Calculated properties

| compound | symmetry | system | functional | result |
|---|---|---|---|---|
| MoCo2 | Fd-3m | fixed NbCo2 cell | PET-OMat-S (machine-learned potential) | GH 103.1 GPa; Young's modulus (Voigt–Reuss–Hill average) 260.4 GPa; second-order elastic constant C11 317.6 GPa; second-order elastic constant C12 115.9 GPa; second-order elastic constant C44 104.6 GPa; Poisson's ratio (Voigt–Reuss–Hill average) 0.263 |
| SnGe5N8 | R-3m | - | GLLB-SC | calculated energy band gap 1.98 eV |
| Ga3AlP4 | Amm2 | at 4.5 GPa | PBEsol | hole effective mass (harmonic mean over directions) 0.250 mₑ |
| GeSc2Se2Te2 | R-3m | - | PBEsol | ΔEf -0.54 eV per atom |